Compound  Symmetry  Case  Functional  Shear modulus [GPa]  E-modulus [GPa]
V2PtB2  No. 65  -  r²SCAN  139  355
Tl2PbO2  No. 33  -  r2SCAN+rVV10  13  34
Sr(N3)2  No. 70  -  r2SCAN+rVV10  20  52
NaBF4  No. 152  -  r²SCAN  15  38
Be2NiFeO4  No. 164  -  r2SCAN+U  100  254
K2ZnGe3  No. 191  nonmagnetic calculation  r²SCAN  24  59
CeFe2P2  No. 139  -  r²SCAN  87.5  198
RbSmO2  No. 166  -  PBE  42  107